{"formula": "layer of F atoms adsorbed on the (021) surface of ZrSi2 terminated by Si", "case": "axes c < a < b, 4.9 F atoms/nm²", "xc": "BEEF-vdW on rescaled rev-vdW-DF2 geometries", "remark": "the same calculation in rev-vdW-DF2 missed its lab check on pure metals", "mean E_ads per F from HF(g) with release of ½ H2(g), negative for exothermic adsorption [eV]": -1.30}
{"formula": "H diffusion along the coherent interface of Ir(111) with Ru(0001)", "case": "1:1 coincidence cell, rotation angle 0°, Ru strained by 0.5% and 0.5%", "xc": "DFT-r2SCAN", "remark": "this method missed its lab check; an idealized interface", "relative stability of substitutional H (energy above the lowest-energy H state there) [eV]": 1.06}